First-principles data

## LaCu$_{x}$Al$_{1-x}$O$_{3}$ (x = 0.5) [R-3c, #167], random solid solution
r2SCAN results
mixing energy: 25.2 meV/atom
interaction parameter: 0.504 eV per shared site
net spin moment: 0.00 μB/atom
density: 6.86 g/cm³
volume above Vegard's law: 0.4 %

## LaTi0.75Co0.25O3 [Pnma], random alloy
r2SCAN+U results
mixing energy: -89.3 meV/atom
interaction parameter: -2.381 eV per shared site
density: 6.31 g/cm³
volume above Vegard's law: 0.5 %

## Fe2Mn0.25V0.75Al [Fm-3m], random alloy
r2SCAN results
remark: HSE06's gap comes out narrower than the semilocal one, so one of them is wrong
mixing energy: 27.4 meV/atom
interaction parameter: 0.586 eV per shared site
density: 7.02 g/cm³
volume above Vegard's law: -4.2 %

## In$_{x}$Al$_{1-x}$N (x = 0.75) [P6$_{3}$mc, #186], random solid solution
r2SCAN results
mixing energy: 44.6 meV/atom
interaction parameter: 0.475 eV per shared site
density: 6.29 g/cm³
volume above Vegard's law: -0.3 %

## RhAl$_{1-x}$Mn$_{x}$ (x = 0.75) [Pm-3m, #221], random solid solution
r2SCAN results
mixing energy: -17.1 meV/atom
interaction parameter: -0.183 eV per shared site
density: 9.08 g/cm³
volume above Vegard's law: 0.1 %

## Hf$_{x}$Pt$_{1-x}$Se$_{2}$ (x = 0.952) [P-3m1, #164], random solid solution
r2SCAN+rVV10 results
mixing energy: 12.0 meV/atom
interaction parameter: 0.797 eV per shared site
density: 7.44 g/cm³
volume above Vegard's law: 0.2 %

## (Ba$_{x}$Sr$_{1-x}$)$_{2}$SiO$_{4}$ (x = 0.625) [Pnma, #62], random solid solution
r2SCAN results
remark: The cell didn't keep the structure that is given, since the atoms of one kind of site moved 0.26 Å together, so its values are those of a distorted form
mixing energy: 11.2 meV/atom
interaction parameter: 0.167 eV per shared site
density: 5.10 g/cm³
volume above Vegard's law: 0.9 %

## Ni$_{1-x}$Cu$_{x}$ (x = 0.254) [Fm-3m, #225], random solid solution
r2SCAN results
mixing energy: 38.9 meV/atom
interaction parameter: 0.205 eV per shared site
net spin moment: 0.48 μB/atom
density: 9.28 g/cm³
volume above Vegard's law: -0.2 %

## CuIn$_{x}$Ga$_{1-x}$Se$_{2}$ (x = 0.375) [I-42d, #122], random solid solution
r2SCAN results
mixing energy: 5.0 meV/atom
interaction parameter: 0.085 eV per shared site
density: 5.61 g/cm³
volume above Vegard's law: 0.0 %

## InP$_{1-x}$Sb$_{x}$ (x = 0.511) [F-43m, #216], random solid solution
r2SCAN+rVV10 results
mixing energy: 36.6 meV/atom
interaction parameter: 0.293 eV per shared site
density: 5.35 g/cm³
volume above Vegard's law: -0.4 %

## Ba0.75Ca0.25MoO4 [I41/a], random alloy
r2SCAN results
mixing energy: 16.9 meV/atom
interaction parameter: 0.542 eV per shared site
density: 4.79 g/cm³
volume above Vegard's law: 0.2 %

## Zr$_{x}$W$_{1-x}$S$_{2}$ (x = 0.619) [P-3m1, #164], random solid solution
r2SCAN+rVV10 results
mixing energy: 36.1 meV/atom
interaction parameter: 0.459 eV per shared site
net spin moment: 0.06 μB/atom
density: 5.01 g/cm³
volume above Vegard's law: 0.3 %

## CoFeMnAl [Fm-3m], random alloy
r2SCAN results
remark: The cell didn't keep the structure that is given, since it was strained by 4%, so its values are those of a distorted form
mixing energy: 22.8 meV/atom
interaction parameter: 0.182 eV per shared site
net spin moment: 1.70 μB/atom
density: 6.66 g/cm³
volume above Vegard's law: 1.2 %

## InDyO$_{3}$ [Ia-3, #206], random solid solution
r2SCAN results
mixing energy: 34.5 meV/atom
interaction parameter: 0.345 eV per shared site
density: 7.71 g/cm³
volume above Vegard's law: 0.3 %

## Co$_{21}$Ga$_{1.5}$Hf$_{0.5}$B$_{6}$ [Fm-3m, #225], random solid solution
r2SCAN results
mixing energy: 0.2 meV/atom
interaction parameter: 0.015 eV per shared site
net spin moment: 0.91 μB/atom
density: 8.76 g/cm³
volume above Vegard's law: 0.0 %

## Pb0.756Mg0.244Se [Fm-3m], random alloy
r2SCAN+rVV10 results
mixing energy: 39.8 meV/atom
interaction parameter: 0.431 eV per shared site
density: 7.43 g/cm³
volume above Vegard's law: 1.4 %

## Sr3V0.5P1.5O8 [R-3m], random alloy
r2SCAN results
mixing energy: 2.2 meV/atom
interaction parameter: 0.077 eV per shared site
density: 4.51 g/cm³
volume above Vegard's law: 0.0 %

## TiTe1.476Se0.524 [P-3m1], random alloy
r2SCAN+rVV10 results
mixing energy: 6.1 meV/atom
interaction parameter: 0.047 eV per shared site
density: 5.87 g/cm³
volume above Vegard's law: 1.2 %

## Fe0.25Al0.75BO3 [R-3c], random alloy
r2SCAN+U results
mixing energy: 7.9 meV/atom
interaction parameter: 0.212 eV per shared site
net spin moment: 0.00 μB/atom
density: 3.77 g/cm³
volume above Vegard's law: 0.2 %

## As$_{2}$S$_{1.125}$Se$_{1.875}$ [P2$_{1}$/c, #14], random solid solution
r2SCAN+rVV10 results
mixing energy: 2.9 meV/atom
interaction parameter: 0.021 eV per shared site
density: 4.39 g/cm³
volume above Vegard's law: 0.3 %

## Pt$_{x}$Po$_{1-x}$S$_{2}$ (x = 0.943) [P-3m1, #164], random solid solution
r2SCAN+rVV10 results
mixing energy: 18.5 meV/atom
interaction parameter: 1.032 eV per shared site
density: 7.46 g/cm³
volume above Vegard's law: 1.2 %

## SrW$_{x}$Mo$_{1-x}$O$_{4}$ (x = 0.1) [I4$_{1}$/a, #88], random solid solution
r2SCAN results
mixing energy: 0.0 meV/atom
interaction parameter: 0.002 eV per shared site
density: 4.85 g/cm³
volume above Vegard's law: 0.0 %

## BaZr$_{x}$Sn$_{1-x}$O$_{3}$ (x = 0.095) [Pm-3m, #221], random solid solution
r2SCAN results
mixing energy: -6.3 meV/atom
interaction parameter: -0.364 eV per shared site
density: 7.06 g/cm³
volume above Vegard's law: 0.0 %

## In$_{x}$V$_{1-x}$N (x = 0.75) [P6$_{3}$mc, #186], random solid solution
r2SCAN results
mixing energy: 124.0 meV/atom
interaction parameter: 1.323 eV per shared site
density: 6.40 g/cm³
volume above Vegard's law: 3.5 %